Formula & Symmetry & System & Theory & Change in cell volume [%] \\
\hline
Zr2Mo3C3Sn2 & P3m1, trigonal & under 12 GPa & PBE & -7.993 \\